Simulation summary

When Bi_Sn in trigonal SnZrS3Se (P3m1) (1/4 substitution) is calculated with PBE+D3(BJ), the substitution energy is 1.21 eV.
When Se_Cl in zinc-blende CuCl (1/16 substitution) is calculated with PBEsol, the substitution energy is 0.67 eV.
When In_Sn in tetragonal SnPbAg2Se4 (I-4) (1/4 substitution) is calculated with PBEsol, the lattice constant a is 6.099 Å, the unit-cell edge length c is 12.61 Å, the average nearest-neighbor distance at the 4-coordinate dopant site is 2.606 Å and the volume change per atom is -0.712 %.
We ran PBEsol on a 2D slab of GaSe and found that its lattice constant a is 3.753 Å, its average nearest-neighbor distance ⟨dNN⟩ is 2.455 Å, its out-of-plane distance between the outermost atoms is 4.810 Å and its mean Se–neighbor distance (3 nearest neighbors) is 2.469 Å.